DFT results

A Si atom (in C3H9Si; bonded to 3 C, and to O of the surface) of the adsorbed product of the step O-H* + SiMe3(NMe2) → O-SiMe3* + HNMe2 on dehydrated a-SiO2 (strained, exposed Si sites, 1.4 free OH nm⁻²) (surface coverage 0.69 nm⁻²) was studied in r2SCAN+rVV10 (remark: one small patch, and a learned potential made the glass; the surface is metastable, as it has a lower form; the product may have lower forms), where its bond length Si-C equals 1.86 Å, its bond length Si-O (to the surface) equals 1.65 Å and its height above the adsorbate-free surface's top heavy atom equals 0.8 Å.

Within r2SCAN+rVV10, a Si atom (bonded to 3 C and Cl) of intact adsorbed SiMe3Cl on clean MgO(100) surface (surface coverage 0.71 nm⁻²) (remark: at best metastable, as a reacted form is lower) is found to have a bond length Si-C of 1.86 Å, a bond length Si-Cl of 2.10 Å and a height above the adsorbate-free surface's top heavy atom of 3.8 Å.

Within r2SCAN+rVV10, a Si atom (in C3H9Si; bonded to 3 C, and to O of the surface) of the adsorbed product of the step O-H* + SiMe3(NMe2) → O-SiMe3* + HNMe2 on hydroxylated wurtzite ZnO(0001), with 5.6 bridging OH per nm² (coverage 0.92 per nm²) (remark: the slab has an unscreened polarization field; the product may have lower forms) is found to have a bond length Si-C of 1.88 Å, a bond length Si-O (to the surface) of 1.63 Å and a height above the adsorbate-free surface's top heavy atom of 1.6 Å.

Within HSE06 at r2SCAN's lattice, a Si-on-C antisite next to vanadium incorporated on the Si sublattice in 4H-SiC (4H, q = +2, Cs symmetry) is found to have a bond length Si-C (the shortest at the defect) of 1.766 Å.